Simulation summary

Compound  System  Functional  Remark  Result
Si(111) covered by 1 ML H (one per top Si atom)  etch step I(g) → I (on the site's own Ge), with the surface's Ge-I parted (the first reaction of I• near the Ge-Si back bond of (*Si)GeI3), 1.15 nm² cell  transition-state theory on RPBE//r²SCAN+rVV10  r2SCAN+rVV10 missed its lab check on barriers; a barrierless path may exist; another bond may react more easily; semilocal DFT tends to lower or remove radicals' barriers  log10 of the rate constant of crossing the barrier in s⁻¹ (from the adsorbed state, 25 °C) -0.8; log10 of the rate constant of crossing the barrier in s⁻¹ (from the adsorbed state, 250 °C) 4.9
amorphous SiO$_2$ with 4.1 OH/nm²  reaction O-H* + O-AlMe(OiPr)* → (O)2Al(OiPr)* + CH4 (later ligand exchange; following O-H* + AlMe2(OiPr) → O-AlMe(OiPr)* + CH4; the grafted Al is bonded to one O and one OH of the surface), 1.45 nm² cell  transition-state theory on ωB97M-V//r²SCAN+rVV10 with a CCSD(T) cluster correction  r2SCAN+rVV10 missed its lab check on barriers; a higher saddle may lie on the way; one patch of a glass that a learned potential made  log10 of the rate constant of crossing the barrier in s⁻¹ (100 °C) -0.3; log10 of the rate constant of crossing the barrier in s⁻¹ (200 °C) 2.4; log10 of the rate constant of crossing the barrier in s⁻¹ (300 °C) 4.1; log10 of the rate constant of crossing the barrier in s⁻¹ (400 °C) 5.3
clean (001) surface of silicon with 2×1 periodicity  reaction NH3(g) → NH2* + H* (dissociative adsorption; NH2 goes to the Si atom and H to the Ge atom) at the two atoms of one dimer (bare Si and bare Ge), 2.36 nm² cell  transition-state theory on HSE06-D3(BJ)//r²SCAN+rVV10  r2SCAN+rVV10 missed its lab check on barriers  log10 of the rate constant of crossing the barrier in s⁻¹ (from the adsorbed state, 1000 °C) 8.2
hydroxylated monoclinic HfO2(-111), with 2.3 terminal OH and 2.3 bridging OH per nm²  reaction O-H* + Si2Cl6 → O-Si(SiCl3)Cl2* + HCl (first ligand exchange; SiCl3 = trichlorosilyl), 1.31 nm² cell  transition-state theory on r²SCAN+rVV10  this method missed its lab check on barriers; a higher saddle may lie on the way; the saddle may be that of another motion  log10 of the rate constant of crossing the barrier in s⁻¹ (from an intermediate, 100 °C) 2.8; log10 of the rate constant of crossing the barrier in s⁻¹ (from an intermediate, 200 °C) 5.0; log10 of the rate constant of crossing the barrier in s⁻¹ (from an intermediate, 300 °C) 6.5; log10 of the rate constant of crossing the barrier in s⁻¹ (from an intermediate, 400 °C) 7.5
Ge(100)-(2×1), with one H on each dimer atom  reaction Ge-H* + MoO2Cl2 → Ge-Cl* + MoHO2Cl (ligand's swap with surface hydrogen), 1.28 nm² cell  transition-state theory on HSE06-D3(BJ)//r²SCAN+rVV10  not checked against measurements; the products lie above the transition state  log10 of the rate constant of crossing the barrier in s⁻¹ (from the adsorbed state, 300 °C) 5.1; log10 of the rate constant of crossing the barrier in s⁻¹ (from the adsorbed state, 400 °C) 6.2
NH$_2$/NH-terminated β-Si$_3$N$_4$(0001) (6.0 NH$_2$ nm⁻², 6.0 NH nm⁻²)  reaction N-BCl2* + N2H4 → N-BCl(NHNH2)* + HCl (co-reactant's ligand exchange; following N-H* + BCl3 → N-BCl2* + HCl; the grafted B is bonded to one NH of the surface), 1.50 nm² cell  transition-state theory on ωB97M-V//r²SCAN+rVV10 with a CCSD(T) cluster correction  r2SCAN+rVV10 missed its lab check on barriers; the products lie above the transition state  log10 of the rate constant of crossing the barrier in s⁻¹ (from the adsorbed state, 400 °C) 8.2
NH$_2$/H-terminated AlN(10-10), with one NH$_2$ per surface Al and one H per surface N  reaction N-H* + AlMe3 → N-AlMe2* + CH4 (first ligand exchange), 0.93 nm² cell  transition-state theory on HSE06-D3(BJ)//r²SCAN+rVV10  r2SCAN+rVV10 missed its lab check on barriers; a higher saddle may lie on the way; other bonds change too  log10 of the rate constant of crossing the barrier in s⁻¹ (from the adsorbed state, 100 °C) -1.7; log10 of the rate constant of crossing the barrier in s⁻¹ (from the adsorbed state, 200 °C) 1.2; log10 of the rate constant of crossing the barrier in s⁻¹ (from the adsorbed state, 300 °C) 3.1; log10 of the rate constant of crossing the barrier in s⁻¹ (from the adsorbed state, 400 °C) 4.5
otherwise bare GaN(11-20)  reaction CH3* + H* → CH4(g) (recombinative desorption) at two bonded surface atoms (Ga-CH3 and N-H), 1.14 nm² cell  transition-state theory on ωB97M-V//r²SCAN+rVV10  r2SCAN+rVV10 missed its lab check on barriers  log10 of the rate constant of crossing the barrier in s⁻¹ (700 °C) 1.8; log10 of the rate constant of crossing the barrier in s⁻¹ (900 °C) 3.7; log10 of the rate constant of crossing the barrier in s⁻¹ (1100 °C) 5.0
4H-SiC(000-1) with bilayer steps and an adsorbed H layer  reaction H* + H* → H2(g) (recombinative desorption) at an atom of a step's edge and a top atom bonded to it (Si-H and C-H), 2.62 nm² cell  transition-state theory on ωB97M-V//r²SCAN+rVV10  r2SCAN+rVV10 missed its lab check on barriers  log10 of the rate constant of crossing the barrier in s⁻¹ (1100 °C) 0.6; log10 of the rate constant of crossing the barrier in s⁻¹ (1350 °C) 2.7; log10 of the rate constant of crossing the barrier in s⁻¹ (1600 °C) 4.1
InP(110) surface without adsorbates  reaction HfCl4 → HfCl3* + Cl* (dissociative adsorption), 1.47 nm² cell  transition-state theory on HSE06-D3(BJ)//r²SCAN+rVV10  r2SCAN+rVV10 missed its lab check on barriers  log10 of the rate constant of crossing the barrier in s⁻¹ (from the adsorbed state, 100 °C) 6.5; log10 of the rate constant of crossing the barrier in s⁻¹ (from the adsorbed state, 200 °C) 7.8; log10 of the rate constant of crossing the barrier in s⁻¹ (from the adsorbed state, 300 °C) 8.7; log10 of the rate constant of crossing the barrier in s⁻¹ (from the adsorbed state, 400 °C) 9.3
hydroxylated α-Al2O3(0001), with 15.3 bridging OH per nm²  reaction O-AlMe2* + O3 → O-AlMe(CH2-OOOH)* (oxidant's insertion; following O-H* + AlMe3 → O-AlMe2* + CH4; the grafted Al is bonded to one O and one OH of the surface), 1.37 nm² cell  transition-state theory on RPBE//r²SCAN+rVV10  not checked against measurements; a higher saddle may lie on the way; an electron probably moves on adsorption; its electronic state is in doubt; one determinant describes ozone poorly; the surface has already gained unpaired spins  log10 of the rate constant of crossing the barrier in s⁻¹ (from the adsorbed state, 100 °C) 2.7; log10 of the rate constant of crossing the barrier in s⁻¹ (from the adsorbed state, 200 °C) 4.8; log10 of the rate constant of crossing the barrier in s⁻¹ (from the adsorbed state, 300 °C) 6.1; log10 of the rate constant of crossing the barrier in s⁻¹ (from the adsorbed state, 400 °C) 7.1